Calculated properties

r²SCAN predicts that FeCo2Al3 in P4/mmm has a maximum spin moment within an atomic sphere of 2.07 μB.

r²SCAN+U gives FeSb3(PO4)4 in Pm a maximum spin moment within an atomic sphere of 3.91 μB.

r²SCAN gives Y2NbPt3Si4 (yttrium niobium platinum silicide) in P-4m2 a ΔHf of -1.04 eV/atom.

r²SCAN gives the Ba-In compound Ba3In2 in C2/c an incompressibility of 21 GPa.

r²SCAN+rVV10 gives BaPdSb2 (barium palladium antimonide) in Cmcm a plasma energy of 3.53 eV, a vF,rms of 6.86 ×10⁵ m/s, a product of resistivity and mean free path of 28.5 ×10⁻¹⁶ Ω m², a lowest plasma frequency ωp of 2.10 eV, a maximum plasma frequency of 4.39 eV and a ρ0λ along the best axis of 19.5 ×10⁻¹⁶ Ω m².

r²SCAN gives the Mössbauer signal from 155Gd nuclei in Gd-Rh-Cd compound Gd4RhCd in F-43m a mean IS (vs. SmPd3 source) of 0.09 mm/s.

r²SCAN shifted to the HSE06 gap predicts that BaB12H12 in P31c has an ordinary index no at 589 nm (E ⊥ c) of 1.79 and a real part of the refractive index for E ∥ c at 589 nm of 1.80.

r²SCAN gives Ti6CON in P42nm an average Bader volume of Ti of 12.7 Å3, an average Bader volume of C of 14.6 Å3, an average Bader volume of O of 10.0 Å3 and an average Bader volume of N of 11.9 Å3.

r²SCAN predicts that RbK2CuF6 (rubidium potassium copper fluoride) in P2_1/c has a magnitude of the K quadrupole coupling constant of 2.12 MHz, a highest nuclear quadrupole resonance frequency of potassium of 1.21 MHz, a main component Vzz of the EFG tensor at Cu of 0.63 ×10²¹ V/m², a η of the EFG at Cu of 0.14, a magnitude of the Cu quadrupole coupling constant of 3.33 MHz and a highest nuclear quadrupole resonance frequency of copper of 1.67 MHz.

r²SCAN gives Au3AlSn in C2/m a volume of 21.2 Å³/atom.

r²SCAN+rVV10 predicts that Rb2NpSbTe4 in P2/m has a density of states effective mass for electrons of 0.33 m_e, a Nc at 300 K of 4.8e+18 per cm³, a separation between the lowest conduction band and the next one of the same spin of 0.67 eV, an effective mass (holes) of 8.7 m_e, a mdh* of 7.6 m_e and a valence-band effective DOS at 300 K of 5.3e+20 per cm³.

r²SCAN gives the Ti-Nb-Zn compound Ti3NbZn2 in P4/mmm a volume of 16.3 Å³/atom.

r²SCAN gives ZrCoGe (zirconium cobalt germanide) in P-62m a volume of 15.7 Å³/atom.

r²SCAN gives La2Rh4Ge3P in P-4m2 a modulus of elasticity in shear of 56.2 GPa, a Young modulus of 149 GPa, a Poisson's coefficient ν of 0.33, a D_calc of 8.52 g cm⁻³, a bulk modulus under hydrostatic loading of 142 GPa and an elastic anisotropy (universal index) of 0.09.

r²SCAN gives Mg2B2O5 in P2_1/c a 46 component of the elastic stiffness tensor in Voigt notation of -4.3 GPa.

r²SCAN+rVV10 predicts that La4SiPBr2 in P2/m has a dip position in the reflection spectrum of 600 nm and a minimum reflectance of the dip of 22 %.